crystal & system & functional & remark & result \\
\hline
BuSH adsorbed on bare monoclinic ZrO2(-111) & coverage 0.75 × 10¹⁴ cm⁻², molecular state & r2SCAN+rVV10 & not checked against measurements; at best metastable, as a reacted form is lower in r2SCAN+rVV10 & Ead (negative values indicate attraction to the surface) -1.26 eV \\
Si₂Cl₆ on the bare Ta-terminated θ-TaN(0001) surface & coverage 1.12 × 10¹⁴ cm⁻², molecular state & r2SCAN+rVV10 & this method missed its lab check; the surface is metastable, as it has a lower form; at best metastable, as a reacted form is lower in r2SCAN+rVV10 & Ead (negative values indicate attraction to the surface) -0.87 eV \\
Si2H6 adsorbed on bare bixbyite Y2O3(111) & coverage 0.52 per nm², intact & RPBE-D3//r2SCAN+rVV10 & not checked against measurements; at best metastable, as a reacted form is lower in r2SCAN+rVV10 & Ead (negative values indicate attraction to the surface) -0.97 eV \\
Si2H6 adsorbed on Si-terminated C54-TiSi2(111) precovered with 15.4 F per nm² & 1.36 nm² cell & rev-vdW-DF2 & this method missed its lab check on clean surfaces; the surface itself rearranges; the layer rearranges into a lower form than its reference; it may split as it lands; the layer has a lower arrangement that the search missed; may include a further rebuilding of the surface & adsorption energy, with more negative values meaning stronger binding -0.31 eV \\
SiMe3(NHSiMe3) adsorbed on bare wurtzite ZnO(10-10) & coverage 0.54 per nm², intact & ωB97M-V//r2SCAN+rVV10 & not checked against measurements; at best metastable, as a reacted form is lower in r2SCAN+rVV10 & Ead (negative values indicate attraction to the surface) -1.72 eV \\
atomic Cl adsorbed on Si-terminated Mo3Si(110) precovered with 3.0 CO per nm² & 1.35 nm² cell & rev-vdW-DF2 & this method missed its lab check on clean surfaces & adsorption energy, with more negative values meaning stronger binding -3.37 eV; ΔE_ads relative to the clean surface (positive = weaker adsorption) -0.03 eV \\
SiH₂Cl₂ adsorbed on GaN(0001) with 3/4 of the surface Ga atoms capped by H & coverage 0.95 × 10¹⁴ cm⁻², molecular state & HSE06-D3//r2SCAN+rVV10 & not checked against measurements; the slab has an unscreened polarization field; at best metastable, as a reacted form is lower in r2SCAN+rVV10; a bond of the surface opens & Ead (negative values indicate attraction to the surface) -0.88 eV \\
Ti(NMe2)4 adsorbed on bare GaAs(110) & coverage 0.74 × 10¹⁴ cm⁻², molecular state & RPBE-D3//r2SCAN+rVV10 & the same calculation in r2SCAN+rVV10 missed its lab check & Ead (negative values indicate attraction to the surface) -0.99 eV \\
CoCl₂(ads) on (Co,Si)-terminated CoSi(100) with H preadsorbed at 15.4 nm⁻² & surface cell area 1.17 nm² & RPBE//rev-vdW-DF2 & the same calculation in rev-vdW-DF2 missed its lab check on clean surfaces & adsorption energy, with more negative values meaning stronger binding -1.50 eV; ΔE_ads relative to the clean surface (positive = weaker adsorption) 1.11 eV \\
CF₄ on unpassivated, bare Pd(111) & coverage 0.95 × 10¹⁴ cm⁻², molecular state & vdW-DF2 & the same calculation in r2SCAN+rVV10 missed its lab check & Ead (negative values indicate attraction to the surface) -0.18 eV \\
AlI3 adsorbed on Al/Ni-terminated NiAl(110) precovered with 2.4 acac per nm² & 1.64 nm² cell, acac: acetylacetonate & RPBE//rev-vdW-DF2 & the same calculation in rev-vdW-DF2 missed its lab check on clean surfaces; it may split as it lands & adsorption energy, with more negative values meaning stronger binding 0.66 eV \\
Si₂Cl₆(ads) on NiSi₂(111) with Si termination and a precoverage of 15.6 Si/nm² & surface cell area 1.15 nm² & r2SCAN+rVV10//rev-vdW-DF2 & the same calculation in rev-vdW-DF2 missed its lab check on clean surfaces & adsorption energy, with more negative values meaning stronger binding -0.47 eV; ΔE_ads relative to the clean surface (positive = weaker adsorption) 0.04 eV \\
(CH3)3CNH2 adsorbed on Ir(111) precovered with 3.1 acac per nm² & 1.61 nm² cell, acac: acetylacetonate & RPBE//rev-vdW-DF2 & the same calculation in rev-vdW-DF2 missed its lab check on clean surfaces; the layer rearranges into a higher form than its reference, and a lower one may exist; the layer has a lower arrangement that the search missed; the search may have missed a lower arrangement of the layer & adsorption energy, with more negative values meaning stronger binding 2.12 eV \\
Mo((CH3)3CN)2Cl2 adsorbed on Mo(110) precovered with 9.1 CO per nm² & surface cell area 1.75 nm² & optB88-vdW//rev-vdW-DF2 & the same calculation in rev-vdW-DF2 missed its lab check on clean surfaces; the surface itself rearranges; the layer rearranges into a higher form than its reference, and a lower one may exist; it may split as it lands; a ligand has nearly left the adsorbed molecule & adsorption energy, with more negative values meaning stronger binding -2.49 eV \\
CH₄/Al₃Ta(110) (Al termination, CH₃ precoverage 8.6 nm⁻²) & surface cell area 1.4 nm² & optB88-vdW//rev-vdW-DF2 & the same calculation in rev-vdW-DF2 missed its lab check on clean surfaces; the layer has a lower arrangement that the search missed & adsorption energy, with more negative values meaning stronger binding -0.19 eV; ΔE_ads relative to the clean surface (positive = weaker adsorption) -0.02 eV \\
SiH4 adsorbed on Ru/Si-terminated CsCl-type RuSi(110) precovered with 6.2 CO per nm² & surface cell area 0.97 nm² & optB88-vdW//rev-vdW-DF2 & the same calculation in rev-vdW-DF2 missed its lab check on clean surfaces; it may split as it lands & adsorption energy, with more negative values meaning stronger binding -0.77 eV \\